{"compound": "B2PN", "space_group": "Cm", "method": "GFN1-xTB (tight binding)", "hole mass (harmonic mean over directions) [m_e]": 0.713, "shear modulus (Hill average) [GPa]": 179.4, "Young's modulus (Hill average) [GPa]": 427.6, "highest zone-centre vibration of the computed cell [cm⁻¹]": 942.6, "energy of mixing from BN and BP in the P63mc structure [meV/atom]": 473.1, "Poisson's ratio (Hill average)": 0.192}